First-principles data

Q: What does GGA-PBEsol give for the (100) surface of SmTiGe (space group I4/mmm) (6.0 Å film)?
A: The N(E) within ~0.2 eV of E_F is 3.735 states/eV per atom, the spin polarization P close to the Fermi level is 76.57 % and the maximum local spin moment is 5.827 μB.

Q: What does optPBE-vdW give for a substitutional Bi impurity at the Ta site (Bi_{Ta}) in gamma′-TaCo3 (1 out of 8)?
A: The N(E) within ~0.4 eV of E_F is 1.163 states/eV per atom.

Q: What does r2SCAN-L give for a two-dimensional crystal of Sn4SSe7 (space group No. 8) (thickness 1 layer)?
A: The calculated energy band gap is 1.05 eV.

Q: What does MVS give for a substitutional Ga impurity at the Te site (Ga_{Te}) in γ-tellurium dioxide (1 out of 8)?
A: The total spin moment per cell is 1.001 μB and the maximum local spin moment is 0.232 μB.

Task: estimate the HSE12s result for IrRh3 (111) (space group No. 221) (film 4.4 angstroms in thickness).
Answer: N(E) within ~0.2 eV of E_F 0.967 states/eV per atom

Q: What does HSE06 give for Hf6CO2 (space group P-31m)?
A: The elastic stiffness coefficient c33 is 318.0 GPa, the elastic stiffness coefficient c44 is 56.65 GPa, the Hill-averaged Poisson ratio is 0.313, the polycrystalline P-wave velocity is 4.613 km/s, the v_t (polycrystal) is 2.405 km/s and the Debye temperature Θ_D from the average sound velocity is 320.4 K.

Task: estimate the GGA-PBEsol result for a substitutional Si impurity at the Al site (Si_{Al}) (site 2 of 2) in In3Al2Sb5 (space group No. 160) (1 out of 8).
Answer: substitution energy 1.26 eV

Task: estimate the r2SCAN+SOC result for Ge substituting for Sn (next to 4 Au and 2 Sb) in AuSn3Sb2 (space group I4/mmm) (1 in 15) (remark: doubtful: it includes the strain energy of another functional's geometry).
Answer: substitution energy 0.80 eV

Task: estimate the MS-PBEl result for neutral Pt on the Rh site (Pt_{Rh}) in RhPtSi (space group No. 216) (cell size N_atoms = 48).
Answer: N(E) within ~0.4 eV of E_F 0.286 states/eV per atom

Q: What does GGA-PBEsol give for a (110) film of FeSi (about 14 Å thick)?
A: The calculated energy band gap is 0.00 eV.

Q: What does GGA-PBEsol give for a neutral S vacancy (site 2 of 3) in Pb2Cd2S3Te (space group P1) (32-atom cell, from the pure elements)?
A: The formation energy is 2.00 eV.

Q: What does TASK give for Sc4CoRu3C8 (space group No. 121)?
A: The calculated energy band gap is 0.00 eV.

Task: estimate the GGA-PBEsol result for a neutral Cu vacancy (4-fold site) in La2PdCu3Al4 (space group P-4m2) (40-atom cell).
Answer: N(E) within ~0.4 eV of E_F 0.638 states/eV per atom

Task: estimate the r2SCAN+rVV10 result for SrCa2N2 (11-20) (space group No. 164) (film 9.8 angstroms in thickness).
Answer: E_surf 1.26 J/m2

Task: estimate the OFR2 result for Ta5NbTe8 (space group Pm) (remark: doubtful: it includes the strain energy of another functional's geometry).
Answer: formation energy from the elements -0.36 eV atom⁻¹

Q: What does r²SCAN give for As substituting for Sn (site 3 of 3) in AuCu7Sn8 (space group P2/m) (1 in 16)?
A: The substitution energy is 0.25 eV.

Q: What does MACE-MPA-0+D3(BJ) (machine-learned potential) give for ZrTi2Sn2S10 (space group C2/m) (remark: without LO-TO splitting)?
A: The ω_max(Γ) is 344 cm^-1.

Task: estimate the GGA-PBEsol result for a substitutional Ga impurity at the Si site (Ga_{Si}) (site 3 of 3) in Sr2MnPt3Si4 (space group No. 115) (with 6.25% gallium).
Answer: N(E) within ~0.4 eV of E_F 0.556 states/eV per atom, spin polarization P close to the Fermi level -5.44 %, total spin moment per cell 10.19 μB and maximum local spin moment 2.801 μB

Q: What does PET-OMAD-S (machine-learned potential) give for the (101) surface of Ti5ZnSb2 (space group I4/mcm) (9.2 Å film)?
A: The E_surf is 1.61 J/m2.

Q: What does HSE12s give for TiW3N4 (100) (space group No. 44) (film 5.7 angstroms in thickness)?
A: The calculated energy band gap is 0.00 eV.

Task: estimate the r²SCAN result for Y2MnS4 (space group No. 227).
Answer: maximum local spin moment 4.372 μB

Q: What does r²SCAN give for PbCd3S4 (010) (space group No. 8) (film 6.3 angstroms in thickness)?
A: The E_surf is 0.35 J/m2.

Task: estimate the HSE06 result for a neutral In interstitial in InGaBP3 (space group Imm2) (30-atom cell).
Answer: calculated widest gap in the density of states around E_F 0.476 eV and calculated energy gap between occupied and unoccupied states 0.000 eV

Q: What does r2SCAN+SOC give for Hf6Zr2N (111) (space group No. 225) (film 10.3 angstroms in thickness)?
A: The work function Φ is 4.54 eV.

Task: estimate the PBEsol+DMFT result for a neutral vacancy on the Mn sublattice (V_{Mn}) in Sr2MnAsO6 (space group No. 87) (cell size N_atoms = 40).
Answer: maximum long-time d-shell magnetic moment in the paramagnetic phase 2.997 μB and instantaneous d-shell moment (maximum over sites) 3.195 μB

Q: What does r²SCAN give for Sr2TeH2 (100) (space group No. 139) (film 8.2 angstroms in thickness)?
A: The conduction band minimum below the vacuum level is 1.55 eV.

Task: estimate the EAM (force field) result for Co21Ni2Pt (space group No. 71).
Answer: V/N 11.2 A^3/atom

Task: estimate the r²SCAN result for a substitutional Cl impurity at the F site (Cl_{F}) in cesium hexafluoroiodate(V) (space group No. 148) (1 out of 18).
Answer: substitution energy 1.19 eV

Task: estimate the r²SCAN result for TaNbAs2Se2 (space group C2/c).
Answer: calculated energy band gap 0.00 eV

Task: estimate the PET-OMAD-S (machine-learned potential) result for P substituting for N (site 2 of 2) in Ta2N (space group P-31m) (1 in 9).
Answer: substitution energy 3.09 eV

Task: estimate the GGA-PBEsol result for Fe2PtAl3 (110) (space group No. 123) (film 8.2 angstroms in thickness).
Answer: N(E) within ~0.2 eV of E_F 0.683 states/eV per atom, spin polarization P close to the Fermi level -48.82 % and maximum local spin moment 1.913 μB

Q: What does TM give for Mg2Cd3Se2Te3 (space group No. 119)?
A: The calculated widest gap in the density of states around E_F is 1.351 eV and the calculated energy gap between occupied and unoccupied states is 1.351 eV.